| compound | case | theory | remark | base-10 logarithm of the relative uptake rate on bare silicon versus Si$_{3}$N$_{4}$ at 400 °C | base-10 logarithm of the relative uptake rate on bare silicon versus Si$_{3}$N$_{4}$ at 500 °C |
|---|---|---|---|---|---|
| bare Si(100), with buckled dimers (p(2×2)) versus amorphous Si3N4 with 4.3 NH2 and 4.3 NH per nm² | initial uptake of SiH3Cl with no inhibitor, precursor at 10 Pa | transition-state theory on rev-vdW-DF2//r2SCAN+rVV10 (no better than guessing on published processes) | this method missed its lab check on sticking probabilities; first steps on ideal surfaces, not a film's selectivity; one patch of a glass that a learned potential made; the slab has a lower form; this approach missed its lab check on selectivity | 1.7 | 1.4 |